Computed values

With DFT-r2SCAN, we obtain for a Zn atom (neighbours O at 1.86, 1.92 and 1.96 Å; H at 1.77 Å; nearest metal Zn at 3.06 Å; 1.77 Å from the defect) at interstitial H (charge 0; as H on metal; nearest metals Zn at 1.8 Å, Zn at 1.9 Å, Zn at 3.0 Å, Ga at 3.2 Å and Zn at 3.3 Å) in amorphous GaZnO_x (Ga/Zn = 1/1) (remark: a learned potential made the glass; the structure isn't a minimum in HSE06; this form is never the stable one in HSE06) a net s spin on the atom (in its PAW sphere) of -0.008 electrons, a net p spin on the atom (in its PAW sphere) of 0.019 electrons and a net d spin on the atom (in its PAW sphere) of 0.064 electrons.

With r2SCAN on r2SCAN+rVV10 geometries, we obtain for a freestanding Hf0.5Zr0.5O2 membrane with (110) faces and 4 cation layers, derived from the tetragonal P42/nmc polymorph (indexed on a 3.6 × 3.6 × 5.2 Å cell, Hf and Zr in alternate planes, in-plane lattice relaxed, with areas as cut, bare, held to its symmetry) (remark: not checked against measurements; keeps its phase only while its symmetry is held) a surface energy (mean of both faces) of 2.1 J/m², an energy relative to the bulk monoclinic (P21/c) phase of 963.1 meV per cation and a magnitude of the difference between its faces' vacuum levels of 0.00 eV.

With DFT-r2SCAN, we obtain for the point defect Al_Si in zircon-type ZrSiO4 (q = -1) (remark: such values missed their lab check; the frozen core may make Si's shifts 10 to 20% too large) an initial-state Si 2p binding-energy shift from the perfect crystal (one atom 3.6 Å from the defect's centre) of -0.24 eV.

Calculations on gaseous GaMe3 (name: trimethylgallium (TMGa)) with ωB97M-V without VV10//ωB97X-D3(BJ) (remark: not checked against measurements) yield a mean static electronic polarizability of 10.3 Å³.

Calculations on the gas-phase dissociation TaO(OMe)3 → TaO(OMe)2 + OCH3 with ωB97M-V//ωB97X-D3(BJ) (remark: not checked against measurements) yield a bond dissociation energy at 0 K of 4.92 eV.

Calculations on interstitial H in amorphous Ga2O3 (180-atom sample no. 2) with r2SCAN + transition-state theory (remark: a learned potential made the glass; the activation energy is too high, to judge by measurements) yield an activation energy of the defect's diffusivity (charge +1, 100 to 400 °C) of 1.20 eV and a log10 of the diffusivity's Arrhenius prefactor in cm²/s (charge +1, 100 to 400 °C) of -1.4.

With HSE06 (partly with r2SCAN force constants) + T-matrix and Boltzmann transport, we obtain for the point defect Na_C in cubic diamond (carbon) (neutral charge state, spin moment 3 μ_B, defect density 1×10²⁰ cm⁻³, within the RTA at 300 K) (remark: the same calculation in r2SCAN missed its lab check; leaves out scattering by the defect's spin or reorientation; from a small supercell, whose images affect the defect strongly; rough, as an atom is too loosely held to be harmonic) a phonon frequency (below which 50% of the heat is carried) of 10 THz and a phonon mean free path (below which 50% of the heat is carried) of 300 nm.

Calculations on the Σ3 (110) twist grain boundary in bcc V with LDA + Landauer transport (remark: the same calculation in r2SCAN missed its lab check; its magnetic state is unsure; may not be converged) yield a specific resistance of one spin channel alone (spin up) of 0.847 fΩ m² and a specific resistance of one spin channel alone (spin down) of 0.847 fΩ m².

With collision-limit rate theory on PBE0-D3(BJ)//ωB97X-D3(BJ), we obtain for the reaction of IrCl(CO)3 with N2H4 to form Ir(NH2NH)(CO)3 and HCl in the gas phase (remark: the same calculation in ωB97M-V missed its lab check on rates; no saddle was found, and the real rate may be far lower) a log10 of an upper bound on the rate constant in cm³ molecule⁻¹ s⁻¹ (100 °C, high-pressure limit) of -21.1, a log10 of an upper bound on the rate constant in cm³ molecule⁻¹ s⁻¹ (200 °C, high-pressure limit) of -18.7, a log10 of an upper bound on the rate constant in cm³ molecule⁻¹ s⁻¹ (300 °C, high-pressure limit) of -17.1 and a log10 of an upper bound on the rate constant in cm³ molecule⁻¹ s⁻¹ (400 °C, high-pressure limit) of -16.0.

With r2SCAN with a full core hole, we obtain for an O atom (neighbours Ga at 1.82 Å (which has 4 O), Zn at 1.92 Å (4 O), Zn at 1.95 Å (3 O); 3.47 Å from the defect) at an O vacancy (charge 0; the missing O was bonded to 2 In and 2 Zn; nearest metals Zn at 1.7 Å, In at 2.2 Å, In at 2.6 Å, Zn at 3.0 Å and Ga at 3.1 Å) in a-InGaZnO (In:Ga:Zn = 1:1:2) (smeared by 1 eV, energy axis anchored to the peak position measured for ZnO) (remark: not checked against measurements; a learned potential made the glass) a peak cross-section of the O K-edge absorption (1st of 2 peaks) of 0.87 Mb and a peak cross-section of the O K-edge absorption (2nd of 2 peaks) of 1.02 Mb.

Calculations on an isolated neutral Ga–Ba atom pair (lowest potential curve found, separated-atom asymptote set to zero) with scalar-relativistic LDA (remark: not checked against measurements) yield an interaction energy (0.7 Å apart) of 803.4 eV, an interaction energy (0.8 Å apart) of 482.6 eV, an interaction energy (0.9 Å apart) of 294.6 eV, an interaction energy (1 Å apart) of 186.7 eV, an interaction energy (1.1 Å apart) of 122.7 eV and an interaction energy (1.2 Å apart) of 82.70 eV.

Calculations on Ce-doped Pbcn HfO2 (9.38 cat.% Ce) (zero external stress, random alloy modelled by one Hf29Ce3O64 SQS) with r2SCAN+rVV10 yield a shortest edge of the pseudocubic cell of 4.968 Å, a middle edge of the pseudocubic cell of 5.221 Å and a longest edge of the pseudocubic cell of 5.683 Å.